Computed values

α-quartz silicon(IV) oxide, S–Na defect pair (S_O–Naᵢ), ground-state structure at each charge state q; DD-r2SCAN (remark: not checked against measurements); (0/−) level relative to the valence band maximum: 7.46 eV
monoclinic hafnium(IV) oxide, La–Li defect pair (La_Hf–Liᵢ), charge +2, spin 1, about C1 symmetry, nucleus: O with 1 O at 2.10 Å and 4 Hf at 2.17 to 2.49 Å, 4.81 Å from the atom with the most spin; hybrid DFT (HSE06); principal component of A(¹⁷O) with the smallest absolute value: 2.14 MHz; ¹⁷O principal hyperfine coupling constant (middle by magnitude): 2.58 MHz; principal component of A(¹⁷O) with the largest absolute value: -112 MHz; core spin-polarisation contribution to A_iso(¹⁷O): 32.7 MHz